First-principles data

Formula & Space group & System & Theory & Remark & Result \\
\hline
BaRuIrGe2 & F222 & - & PBEsol+U+SOC & - & average DOS within approximately ±0.4 eV of the Fermi level 0.410 states/eV per atom \\
IrRu & Pmma & - & revTPSS & - & average DOS within approximately ±0.4 eV of the Fermi level 0.970 states/eV per atom \\
Pt2Ni2GeSi & P4mm & - & optPBE-vdW & - & average DOS within approximately ±0.4 eV of the Fermi level 0.237 states/eV per atom \\
BaSrCuO2Se & I4/mmm & - & PBEsol & - & average DOS within approximately ±0.4 eV of the Fermi level 0.345 states/eV per atom; G_Hill 39.03 GPa; Young's modulus E in the Hill approximation 98.60 GPa; ω_max(Γ) of the simulation cell 489.4 1/cm; ΔE_mix vs. P4/mmm Ba2CuO2Se and P4/mmm Sr2CuO2Se 13.21 meV atom⁻¹; νH 0.263 \\
Co3NiSi8 & Pm-3m & biaxially strained by +4.5% in the (110) plane & MS-B86bl & - & average DOS within approximately ±0.4 eV of the Fermi level 0.298 states/eV per atom; strain-induced change in total energy 39.72 meV atom⁻¹; mean in-plane normal stress in the tension-positive convention 9.928 GPa \\
Sr2Mg5Ga3 & Amm2 & - & r2SCAN+D3(BJ) & - & average DOS within approximately ±0.4 eV of the Fermi level 0.481 states/eV per atom \\
vanadium phosphide & P-6m2 & - & PBEsol & doubtful: the average over energy may be far from the value at the Fermi level itself, and can even change the other way & average DOS within approximately ±0.4 eV of the Fermi level 0.447 states/eV per atom \\
Sc3CoNiZn & I4/mmm & - & HISS & doubtful: the cells may be in different spin or electronic states, so their differences needn't come from the stated change & average DOS within approximately ±0.4 eV of the Fermi level 0.459 states/eV per atom; ΔE_mix vs. P4/mmm Sc3Co2Zn and P4/mmm Sc3Ni2Zn 205.9 meV atom⁻¹ \\
Ag2PbSeTe2 & Cmc21 & on the lattice of Ag2SnSeTe2 & PBEsol & - & average DOS within approximately ±0.4 eV of the Fermi level 0.559 states/eV per atom \\
C4Nb5Mo3 & Cm & - & HSE06 & - & average DOS within approximately ±0.4 eV of the Fermi level 0.319 states/eV per atom; ΔE_mix vs. P-3m1 CMo2 and P-3m1 CNb2 -25.20 meV atom⁻¹ \\
La2Ti4Pd3Rh & Amm2 & - & TPSS & - & average DOS within approximately ±0.4 eV of the Fermi level 0.971 states/eV per atom \\
InPbTe & C2/m & - & optPBE-vdW & - & average DOS within approximately ±0.4 eV of the Fermi level 0.298 states/eV per atom \\
Ta3As5 & Cmcm & - & rev-vdW-DF2 & - & average DOS within approximately ±0.4 eV of the Fermi level 0.482 states/eV per atom \\
MnPt3O6 & Cmmm & - & AM05 & not the ground state & average DOS within approximately ±0.4 eV of the Fermi level 0.231 states/eV per atom; spin polarization P close to the Fermi level 2.91 %; largest single-site spin moment (m_max) 4.370 μ_B \\
TiPt6Si4 & P-6m2 & - & HSE06 & - & average DOS within approximately ±0.4 eV of the Fermi level 0.278 states/eV per atom \\
Ba3SrZnCd & Amm2 & - & r2SCAN & - & average DOS within approximately ±0.4 eV of the Fermi level 0.925 states/eV per atom; ω_max(Γ) of the simulation cell 104.1 1/cm; ΔE_mix vs. Cmmm Ba4ZnCd and Cmmm Sr4ZnCd 2.167 meV atom⁻¹ \\
WC-type molybdenum phosphide & - & - & HSE06 & - & average DOS within approximately ±0.4 eV of the Fermi level 0.318 states/eV per atom \\
Mn2Co4Al3In3 & I4/mmm & - & HISS & - & average DOS within approximately ±0.4 eV of the Fermi level 0.292 states/eV per atom; spin polarization P close to the Fermi level -37.16 %; largest single-site spin moment (m_max) 4.412 μ_B \\
Zr2TiCo6Sn3 & Immm & - & vdW-DF-cx & - & average DOS within approximately ±0.4 eV of the Fermi level 0.521 states/eV per atom; spin polarization P close to the Fermi level -0.43 %; largest single-site spin moment (m_max) 1.065 μ_B \\
BaSrLa2Pt8 & Immm & in the unit cell of BaSrLa2Au8 & r2SCAN & - & average DOS within approximately ±0.4 eV of the Fermi level 0.541 states/eV per atom \\
TaSn3S5Se3 & Pm & - & HSE06 & - & average DOS within approximately ±0.4 eV of the Fermi level 0.120 states/eV per atom \\
Y4Hf3ZrBi4 & C2/m & - & optB86b-vdW & - & average DOS within approximately ±0.4 eV of the Fermi level 0.966 states/eV per atom \\
ZrTaNb2Ge2 & P4mm & - & r2SCAN & - & average DOS within approximately ±0.4 eV of the Fermi level 0.385 states/eV per atom; ω_max(Γ) of the simulation cell 311.0 1/cm \\
Fe9ZnCd2 & Cmmm & - & r2SCAN & - & average DOS within approximately ±0.4 eV of the Fermi level 0.914 states/eV per atom; spin polarization P close to the Fermi level -72.08 %; largest single-site spin moment (m_max) 2.761 μ_B \\